We ran r²SCAN + Landauer transport on the fcc Cu(111) / C49 ZrSi2(001) junction (listed from the bottom up, matched at 19:4 surface cells, strained by up to 2.4%, each crystal's close-packed rows turned from the last one's by 1°) (remark: this method missed its lab check on sharp joins of pure metals; an idealized interface; may not be converged) and found that its specific resistance is 5.24 fΩ m², its mean electron reflection probability (incident from the lower Cu) is 87.3 %, its mean electron reflection probability (incident from the upper ZrSi2) is 61.0 % and its Landauer conductance per area is 0.1416 ×10¹⁵ S/m².

When the C40 TaSi2(0001) / 7 atomic planes of N-terminated rock-salt TiN(111) / C40 TaSi2(0001) junction (lowest layer named first, shared in-plane supercell holding 3:7:3 surface cells, peak strain 3%, angle between close-packed rows across the lower interface 17°, across the upper 17°) is calculated with r²SCAN + Landauer transport (remark: this method missed its lab check on sharp joins of pure metals; an idealized interface), the specific resistance is 6.20 fΩ m², the mean electron reflection probability is 68.2 % and the Landauer conductance per area is 0.1099 ×10¹⁵ S/m².

We ran LAK + Landauer transport on two FeB-type TiSi(010) electrodes joined by 7.7 O atoms per nm² (listed in order from bottom to top, close-packed rows aligned in plane) (remark: the same calculation in r2SCAN missed its lab check on sharp joins of pure metals; an idealized interface) and found that its specific resistance is 6.32 fΩ m², its mean electron reflection probability is 60.9 % and its Landauer conductance per area is 0.09635 ×10¹⁵ S/m².

We ran r²SCAN + Landauer transport on the Σ9 (221)[1-10] symmetric tilt grain boundary in CsCl-type IrAl (remark: this method missed its lab check on pure metals' clean boundaries; may not be converged) and found that its specific resistance is 5.27 fΩ m², its mean electron reflection probability is 62.0 % and its Landauer conductance per area is 0.1176 ×10¹⁵ S/m².

When the Σ43 (335)[1-10] symmetric tilt grain boundary in fluorite CoSi2 is calculated with r²SCAN + Landauer transport (remark: this method missed its lab check on pure metals' clean boundaries), the specific resistance is 3.04 fΩ m², the mean electron reflection probability is 71.3 % and the Landauer conductance per area is 0.2345 ×10¹⁵ S/m².

We ran r²SCAN + Landauer transport on the sigma-3 [1-10] tilt boundary joining the (11-1) plane of one bcc Nb grain to the (-1-15) plane of the other (remark: this method missed its lab check; may not be converged) and found that its specific resistance is 0.450 fΩ m², its mean electron reflection probability (incident from the (11-1) grain) is 45.6 %, its mean electron reflection probability (incident from the (-1-15) grain) is 46.7 % and its Landauer conductance per area is 1.024 ×10¹⁵ S/m².

When the Σ3 (11 11 -1)/(115) [1-10] asymmetric tilt grain boundary in iridium, fcc phase is calculated with r²SCAN + Landauer transport (remark: this method missed its lab check; may include another fault beside the boundary), the specific resistance is 0.329 fΩ m², the mean electron reflection probability (incident from the (11 11 -1) grain) is 39.5 %, the mean electron reflection probability (incident from the (115) grain) is 40.4 % and the Landauer conductance per area is 1.213 ×10¹⁵ S/m².

We ran r²SCAN + Landauer transport on the Σ5 coincidence-site-lattice boundary in fcc copper with boundary plane (210) and symmetric tilt about [001] (remark: this method missed its lab check) and found that its specific resistance is 0.142 fΩ m², its mean electron reflection probability is 14.1 % and its Landauer conductance per area is 0.9937 ×10¹⁵ S/m².

We ran PBEsol + Landauer transport on the bcc W(110) / FeB-type TiSi(010) junction (written bottom/top, 9:2 surface unit cells matched, mismatch strain up to 2.5%, each crystal twisted by 4° from the previous one (close-packed rows)) (remark: the same calculation in r2SCAN missed its lab check on sharp joins of pure metals; an idealized interface) and found that its specific resistance is 5.10 fΩ m², its mean electron reflection probability (incident from the lower W) is 85.0 %, its mean electron reflection probability (incident from the upper TiSi) is 50.0 % and its Landauer conductance per area is 0.1323 ×10¹⁵ S/m².

We ran r²SCAN + Landauer transport on the (30-31) twin boundary in WC-type TaN (remark: this method missed its lab check on pure metals' clean boundaries; sensitive to the cell, as the crystal has few channels) and found that its specific resistance is 75.9 fΩ m², its mean electron reflection probability is 72.1 % and its Landauer conductance per area is 0.009498 ×10¹⁵ S/m².

We ran LAK + Landauer transport on the junction formed by Os2Al3-type Ru2Al3(110) on bcc W(110) (written bottom/top, 13:3 surface unit cells matched, mismatch strain up to 2%, each crystal twisted by 1° from the previous one (close-packed rows)) (remark: the same calculation in r2SCAN missed its lab check on sharp joins of pure metals; an idealized interface) and found that its specific resistance is 3.00 fΩ m², its mean electron reflection probability (incident from the lower W) is 69.1 %, its mean electron reflection probability (incident from the upper Ru2Al3) is 58.8 % and its Landauer conductance per area is 0.2131 ×10¹⁵ S/m².

We ran r²SCAN + Landauer transport on the Σ5 (430)/(100)[001] asymmetric tilt grain boundary in fluorite NiSi2 (remark: this method missed its lab check on pure metals' clean boundaries; may not be converged) and found that its specific resistance is 3.27 fΩ m², its mean electron reflection probability (incident from the (430) grain) is 64.1 %, its mean electron reflection probability (incident from the (100) grain) is 62.1 % and its Landauer conductance per area is 0.1931 ×10¹⁵ S/m².

We ran PBEsol+SOC + Landauer transport on the Σ51 (117)[1-10] symmetric tilt grain boundary in fcc Au (remark: the same calculation in r2SCAN missed its lab check) and found that its specific resistance is 0.187 fΩ m², its mean electron reflection probability is 14.0 % and its Landauer conductance per area is 0.7525 ×10¹⁵ S/m².

When the bcc Mo(110) / 7.8 F atoms per nm² / fcc Cu(111) junction (listed from the bottom up, matched at 11:14 surface cells, strained by up to 1.7%, each crystal's close-packed rows turned from the last one's by 4°) is calculated with r²SCAN + Landauer transport (remark: this method missed its lab check on sharp joins of pure metals; an idealized interface), the specific resistance is 1.97 fΩ m², the mean electron reflection probability (incident from the lower Mo) is 69.5 %, the mean electron reflection probability (incident from the upper Cu) is 68.5 % and the Landauer conductance per area is 0.3511 ×10¹⁵ S/m².

We ran LAK + Landauer transport on the hcp Ti(0001) / fcc Al(111) junction (listed from the bottom up, strained by up to 2%, close-packed rows parallel) (remark: the same calculation in r2SCAN missed its lab check; an idealized interface) and found that its specific resistance is 3.38 fΩ m², its mean electron reflection probability (incident from the lower Ti) is 66.2 %, its mean electron reflection probability (incident from the upper Al) is 83.2 % and its Landauer conductance per area is 0.2211 ×10¹⁵ S/m².

We ran r²SCAN + Landauer transport on the hcp Ru(0001) / D022 Al3Hf(112) junction (listed from the bottom up, matched at 14:3 surface cells, strained by up to 2.9%, each crystal's close-packed rows turned from the last one's by 25°) (remark: this method missed its lab check on sharp joins of pure metals; an idealized interface) and found that its specific resistance is 2.37 fΩ m², its mean electron reflection probability (incident from the lower Ru) is 84.1 %, its mean electron reflection probability (incident from the upper Al3Hf) is 43.0 % and its Landauer conductance per area is 0.2685 ×10¹⁵ S/m².

We ran r²SCAN + Landauer transport on the hcp Ru(0001) / 4 atomic planes of Mo2N (fcc metal with ordered N in half of its octahedral holes)(001) / hcp Ru(0001) junction (lowest layer named first, shared in-plane supercell holding 17:6:17 surface cells, peak strain 2.3%, angle between close-packed rows across the lower interface 4°, across the upper 4°) (remark: this method missed its lab check on sharp joins of pure metals; an idealized interface) and found that its specific resistance is 2.08 fΩ m², its mean electron reflection probability is 77.9 % and its Landauer conductance per area is 0.3737 ×10¹⁵ S/m².

We ran r²SCAN + Landauer transport on the antiphase boundary on (0 0 1) with displacement vector 1/2[1 -1 0] in L12 Al3Lu (remark: this method missed its lab check on pure metals' clean boundaries) and found that its specific resistance is 1.88 fΩ m², its mean electron reflection probability is 52.0 % and its Landauer conductance per area is 0.2764 ×10¹⁵ S/m².

When the Σ19 (32-50)[0001] symmetric tilt grain boundary in hcp Hf is calculated with PBEsol+SOC + Landauer transport (remark: the same calculation in r2SCAN missed its lab check; may depend on the cell's size), the specific resistance is 1.71 fΩ m², the mean electron reflection probability is 46.4 % and the Landauer conductance per area is 0.2719 ×10¹⁵ S/m².

When two CsCl-type NiAl(110) electrodes joined by 6.9 B atoms per nm² (listed in order from bottom to top, close-packed rows aligned in plane) is calculated with r²SCAN + Landauer transport (remark: this method missed its lab check on sharp joins of pure metals; an idealized interface; a lower structure may exist), the specific resistance is 0.682 fΩ m², the mean electron reflection probability is 41.2 % and the Landauer conductance per area is 0.6039 ×10¹⁵ S/m².

We ran PBEsol + Landauer transport on the C11b MoSi2 grain boundary (asymmetric, 64°, planes (7 -5 10)/(3 -1 22)) (remark: the same calculation in r2SCAN missed its lab check on pure metals' clean boundaries; sensitive to the cell, as the crystal has few channels) and found that its specific resistance is 18.5 fΩ m², its mean electron reflection probability (incident from the (7 -5 10) grain) is 72.1 %, its mean electron reflection probability (incident from the (3 -1 22) grain) is 74.0 % and its Landauer conductance per area is 0.03943 ×10¹⁵ S/m².

We ran r²SCAN + Landauer transport on the tantalum–copper interface formed by joining the bcc Ta(110) and fcc Cu(111) surfaces (mean of 3 small samples, listed from the bottom up, matched at 10:14 surface cells, strained by up to 1.6%, each crystal's close-packed rows turned from the last one's by 9°, with about 50% of the atoms exchanged at random between the two interfacial planes) (remark: this method missed its lab check on sharp joins of pure metals; the mixing is imposed, and needn't be stable) and found that its specific resistance is 1.08 fΩ m².

We ran PBEsol+SOC + Landauer transport on the (10-13) twin boundary in WC-type WC (remark: the same calculation in r2SCAN missed its lab check on pure metals' clean boundaries) and found that its specific resistance is 9.63 fΩ m², its mean electron reflection probability is 70.6 % and its Landauer conductance per area is 0.07330 ×10¹⁵ S/m².

When the Σ3 (22-1)/(001)[1-10] asymmetric tilt grain boundary in rock-salt ZrN is calculated with LAK + Landauer transport (remark: the same calculation in r2SCAN missed its lab check on pure metals' clean boundaries; a lower structure may exist), the specific resistance is 2.14 fΩ m², the mean electron reflection probability (incident from the (22-1) grain) is 71.5 %, the mean electron reflection probability (incident from the (001) grain) is 68.9 % and the Landauer conductance per area is 0.3282 ×10¹⁵ S/m².